{"formula": "Au3Ag2In", "sg": "P2/m", "xc": "r2SCAN meta-GGA", "a-axis lattice constant [Å]": 4.300, "b lattice parameter [Å]": 7.776, "lattice parameter c [Å]": 6.785, "mass per unit volume [g/cc]": 14.07, "mean NN distance [Å]": 2.881, "lattice angle β of the conventional cell [°]": 106.6}